Simulation summary

orthorhombic Ba2GeS4 (Ama2) by DFT-PBEsol -> min. optical phonon freq. at Γ (imag. as negative) 37.79 cm^-1, one-third of the trace of the high-frequency dielectric tensor 5.206, orientationally averaged refractive index in the long-wavelength limit 2.282
Hf2WN3 (Immm) by DFT-HSE06 -> formation energy per atom -1.12 eV/atom
monoclinic Cu2CoSiS4 (Pc) by r2SCAN+rVV10 (remark: not the ground state) -> formation energy per atom -0.63 eV/atom
orthorhombic Mo-Rh compound MoRh (Cmmm) by HSEsol -> average DOS within approximately ±0.4 eV of the Fermi level 0.421 states/eV per atom
tetragonal tungsten germanide WGe2 (I4/mmm), +1.5% [100] uniaxial strain, lateral dimensions fixed by DFT-HSE06 -> average DOS within approximately ±0.2 eV of the Fermi level 0.108 states/eV per atom, strain energy per atom 3.851 meV/atom, uniaxial stress (+ tensile, − compressive) 5.496 GPa
trigonal barium magnesium sulfide Ba2MgS3 (P-3m1), at the lattice parameters of Sr2MgS3 by DFT-r2SCAN (remark: without LO-TO splitting) -> highest-frequency Γ mode without LO–TO splitting 332 cm^-1
rhombohedral rubidium tin phosphide RbSnP (R3m) by DFT-PBEsol -> C13 13.30 GPa, C33 58.65 GPa, C44 17.02 GPa, ν_VRH 0.238, longitudinal wave velocity of the polycrystalline aggregate 3.676 km/s, transverse sound velocity v_t of the polycrystalline aggregate 2.155 km/s
trigonal calcium tantalum oxide CaTa2O6 (P-31m) by DFT (LDA) -> orientationally averaged effective hole mass (harmonic average) 2.043 m_0, G_VRH 57.54 GPa, Young's modulus (Voigt–Reuss–Hill average) 149.4 GPa, C11 293.3 GPa, C12 151.3 GPa
hexagonal zirconium molybdenum selenide ZrMoSe4 (P-6m2) by GFN1-xTB (tight binding) (remark: doubtful: it relaxed to a cell whose proportions differ from the given one's by over 8%) -> volume per atom 22.0 Å³ per atom
rhombohedral ordered Sn0.6Si0.1Ge0.3 (R3m) by DFT-r2SCAN -> volume per atom 29.8 Å³ per atom
orthorhombic YAl2B2N5 (Imm2) by DFT-HSE06 -> theoretical density 4.145 g/cm³, ⟨d_NN⟩ 1.724 Å, a-axis lattice constant 2.935 Å, lattice constant b 14.49 Å, c 4.419 Å, average distance from the Y site to its 4 nearest neighbors 2.191 Å
monoclinic Cu2ZnGeSe3Te (Cm) by DFT-HSE06 (remark: doubtful: it includes the strain energy of another functional's geometry) -> formation energy per atom -0.43 eV/atom